Simulation summary

compound & symmetry & case & theory & remark & result \\
\hline
oxidative attack of aqueous H$_2$O$_2$, together with HCl, on the Si–Ge bond of the SiGe model cluster Si(OH)$_3$-GeH$_3$ & - & stepwise oxidation by 1 molar preassociated etchant with 3 added explicit waters & r²SCAN-D4/SMD//B3LYP-D4 & this method missed its lab check; ωB97M-V's barriers for Ge and SiGe are far above those from measured etch rates & Gibbs free energy barrier at 25 °C (largest rise from the reactants or any preceding minimum) 50.9 kJ mol⁻¹; base-10 logarithm of the per-bond Eyring rate in s⁻¹ at 25 °C and a pre-associated etchant concentration of 1 mol L⁻¹ 3.9 \\
bixbyite In2O3 & Ia-3 & C on O's site next to Mo on In's site, charge +3, on the In site with 6 O at 2.18 Å & r²SCAN & - & net Bader charge of one oxygen atom located 2.1 Å from the centre of the defect -1.26 e; 2-atom average of the O net atomic charge (Bader) at 2.4 Å from the defect center -1.25 e; net Bader charge of one oxygen atom located 2.5 Å from the centre of the defect -1.22 e; net Bader charge of one oxygen atom located 2.6 Å from the centre of the defect -1.25 e; net Bader charge of one indium atom located 2.7 Å from the centre of the defect 1.88 e; 2-atom average of the In net atomic charge (Bader) at 2.9 Å from the defect center 1.88 e \\
reaction in which H$_2$O$_2$ in water oxidizes the germanium–silicon bond of the SiGe model cluster GeH$_2$(SiH$_3$)-SiH$_3$ & - & multistep oxidation in 1 M etchant with 2 extra explicit solvent waters & r²SCAN-D4/SMD//B3LYP-D4 & this method missed its lab check; in ωB97M-V/SMD it lies below a neighboring minimum, so is no barrier from that side & ΔG‡(TS1) relative to separated reactants (Si–O formation + 2 H transfers, 25 °C) 102.8 kJ mol⁻¹ \\
hydroxylated monoclinic-phase HfO$_2$($\bar{1}$11) at 2.3 terminal plus 2.3 bridging OH per nm² & - & reaction OH* + EtOH → OEt* + H2O (surface group's replacement), 1.31 nm² supercell & r²SCAN+rVV10 & the saddle covers only part of the step; so low a frequency is only rough & lower limit of the transition-state imaginary vibrational frequency 49 1/cm \\
free-standing (001) slab of tetragonal (P42/nmc) ZrO$_2$ with 5 cation layers & - & indexing cell: 3.6 × 3.6 × 5.2 Å, adsorbates: none & PBEsol on r²SCAN+rVV10 geometries & not checked against measurements; it may have no barrier to the lower form; only metastable & surface energy per unit area (mean of both faces) 1.35 J/m^2; relative energy with the bulk monoclinic (P21/c) phase set to zero 513.4 meV per cation; abs(E$_{vac}$(top face) − E$_{vac}$(bottom face)) 0.01 eV \\
gas-phase dissociative ionization e⁻ + Sn(hmds)(OH) → Sn(hmds)⁺ + OH + 2 e⁻ & - & hmds: bis(trimethylsilyl)amido & r²SCAN-D4//ωB97X-D3(BJ) & not checked against measurements & thermodynamic threshold energy at 0 K 9.68 eV \\
one adsorbed niobium atom at a step with a triangular microfacet (B type) on the (111) surface of iridium & - & - & RPBE & the same calculation in r2SCAN+rVV10 missed its lab check on metal adatoms & adsorption energy at the base of the step, with respect to an isolated atom (negative means binding) -7.420 eV \\
single Rh adatom at a close-packed step on vicinal Nb(110) & - & - & r²SCAN+rVV10 & this method missed its lab check on barriers; the program warned about an electronic state; the slab's magnetism may be an artefact & energy barrier for adatom hops across the upper terrace 0.466 eV; activation energy for adatom hopping along the foot of the step 0.459 eV; activation energy for hopping down over the step edge, starting at the upper edge 1.355 eV; additional step-edge barrier for hopping down, taken as descent saddle energy minus terrace saddle energy 0.990 eV; activation energy for step descent via the exchange mechanism, starting at the upper edge 0.521 eV; Schwoebel barrier for exchange at the step edge (descent saddle less terrace saddle) 0.155 eV \\